First-principles data

oP10-chromium tetraboride; r2SCAN meta-GGA; principal component of the electric field gradient at the chromium site: 7.00 ×10²¹ V/m²; asymmetry parameter of the electric field gradient at Cr: 0.85; Cr quadrupolar coupling magnitude: 25.4 MHz; highest pure quadrupole resonance frequency of chromium: 14.1 MHz
cubic InIr₄Se₈ (#216); r2SCAN meta-GGA; principal component of the electric field gradient at the indium site: 0.00 ×10²¹ V/m²